Computed values

Formula, Space group, Case, Theory, Result, experiment
Hf3Ge2N2, P-3m1, -, r2SCAN meta-GGA, density 11.33 g/cm3; energy above the lowest-energy combination of other phases 172 meV/atom; cohesive energy 6.33 eV atom⁻¹; Fermi-level density of states 0.28 per eV per atom, -
ordered Cd0.5Zn0.5SnN2, Pc, -, r2SCAN+rVV10, density 6.80 g/cm3; energy above the lowest-energy combination of other phases 45 meV/atom; cohesive energy 3.68 eV atom⁻¹, -
K4MgS3, C2221, -, r2SCAN+rVV10, density 1.93 g/cm3; cohesive energy 3.05 eV atom⁻¹, -
KBa2Pd2, P63/mmc, no spin, r2SCAN meta-GGA, density 5.01 g/cm3; cohesive energy 2.89 eV atom⁻¹; Fermi-level density of states 0.71 per eV per atom, -
CaAl2SiO6, C2, -, r2SCAN meta-GGA, density 3.44 g/cm3; energy above the lowest-energy combination of other phases 21 meV/atom; cohesive energy 6.39 eV atom⁻¹, "CaAl2SiO6 (Ca-Tschermaks (clinopyroxene), C2/c): density = 3.438 g/cm³ (X-ray density)"
CoRh2S4, C2/m, -, r2SCAN+rVV10, density 6.22 g/cm3; energy above the lowest-energy combination of other phases 31 meV/atom; cohesive energy 4.72 eV atom⁻¹; Fermi-level density of states 0.14 per eV per atom, -
Sc5GeTa18S36, P321, -, r2SCAN+rVV10, density 6.99 g/cm3; energy above the lowest-energy combination of other phases 8 meV/atom; cohesive energy 6.25 eV atom⁻¹; Fermi-level density of states 0.09 per eV per atom, -
CsBa4Hf2Ta3O16, P4/mmm, -, r2SCAN meta-GGA, density 7.69 g/cm3; energy above the lowest-energy combination of other phases 27 meV/atom; cohesive energy 6.83 eV atom⁻¹, -
Li2Cu3F8, P4332, -, r2SCAN+U, density 3.86 g/cm3; energy above the lowest-energy combination of other phases 70 meV/atom, -
ZnHf3V8O24, P-1, -, HSE06 hybrid DFT, density 4.74 g/cm3, -
H-type lanthanum disilicate, P-1, -, r2SCAN meta-GGA, density 5.09 g/cm3; energy above the lowest-energy combination of other phases -45 meV/atom; cohesive energy 6.86 eV atom⁻¹, "La2Si2O7 (monoclinic, P21/c): density = 4.85 g/cm³"
Y12Co35AgB24, Cmmm, -, r2SCAN meta-GGA, density 7.42 g/cm3; cohesive energy 5.46 eV atom⁻¹; Fermi-level density of states 0.262 per eV per atom, -